DFT results

Task: estimate the PBEsol result for ordered Ga0.2Al0.8P0.2As0.8 [No. 44] (remark: without LO-TO splitting).
Answer: highest zone-center phonon 423 cm-1

Task: estimate the PBEsol result for TiSnS3Se [No. 44] (remark: without LO-TO splitting).
Answer: highest zone-center phonon 357 cm-1

Task: estimate the PET-OMat-S (machine-learned potential) result for Fe2Co2Ni [No. 107] (remark: without LO-TO splitting).
Answer: highest zone-center phonon 284 cm-1

Task: estimate the MACE-MPA-0 (machine-learned potential) result for HgAlSCl [No. 156] (remark: without LO-TO splitting).
Answer: highest zone-center phonon 571 cm-1

Q: What does PBEsol give for ordered BeSn0.5Ge0.5P2 [No. 82] (remark: without LO-TO splitting)?
A: The highest zone-center phonon is 615 cm-1.

Q: What does PBEsol give for Hf3Ir2RhAl3 [P-62m] (remark: without LO-TO splitting)?
A: The highest zone-center phonon is 334 cm-1.

Task: estimate the PET-OMAD-S (machine-learned potential) result for LiLuTe2 [No. 166] (remark: without LO-TO splitting).
Answer: highest zone-center phonon 210 cm-1

Q: What does PET-OMat-S (machine-learned potential) give for La2YSb2 [No. 127] (remark: without LO-TO splitting)?
A: The highest zone-center phonon is 146 cm-1.

Task: estimate the SevenNet-l3i5 (machine-learned potential) result for La3PAs2 [Immm] (remark: without LO-TO splitting).
Answer: highest zone-center phonon 201 cm-1

Q: What does EAM (force field) give for WMo10 [C2/m] (remark: without LO-TO splitting)?
A: The highest zone-center phonon is 280 cm-1.

Q: What does PET-OMat-S (machine-learned potential) give for RhNiSi4 [No. 166] (remark: without LO-TO splitting)?
A: The highest zone-center phonon is 373 cm-1.

Task: estimate the MACE-MPA-0 (machine-learned potential) result for MgLaYAl [No. 216] (remark: without LO-TO splitting).
Answer: highest zone-center phonon 205 cm-1

Task: estimate the PBEsol+D3 result for AsSeCl [No. 12] (remark: without LO-TO splitting).
Answer: highest zone-center phonon 280 cm-1

Task: estimate the LDA result for Y3AlSe2 [No. 71] (remark: without LO-TO splitting).
Answer: highest zone-center phonon 309 cm-1

Q: What does PBEsol give for MgLa2Y [No. 99] (remark: without LO-TO splitting)?
A: The highest zone-center phonon is 204 cm-1.

Task: estimate the PET-MAD-S 1.6 (machine-learned potential) result for TaV5W4 [P4/mmm] (remark: without LO-TO splitting).
Answer: highest zone-center phonon 299 cm-1